First-principles data

crystal  space group  method  result
Rb2 S4 Ta1 Tl1  I-42m, No. 121  HSE06  theoretical Eg^dir 3.60 eV
Cs1 F2 Li1  Ima2, No. 46  HSE06  theoretical Eg^dir 8.38 eV
P2 Sn2 Sr1  R-3m, No. 166  HSE06  theoretical Eg^dir 0.21 eV
F6 K2 Li1 Sc1  P-3m1, No. 164  HSE06  theoretical Eg^dir 8.88 eV; crystallographic density Dx 2.61 g/cm^3; energy relative to competing phases 72 meV per atom
Cs2 Np1 O4  I4/mmm, No. 139  HSE06  theoretical Eg^dir 3.33 eV
Br1 I3 Nb1  Cm, No. 8  HSE06  theoretical Eg^dir 1.37 eV
Ag4 O4 Si1  I-4m2, No. 119  HSE06  theoretical Eg^dir 2.67 eV
La1 O6 Sr2 Ta1  P2_1/c, No. 14  HSE06  theoretical Eg^dir 5.50 eV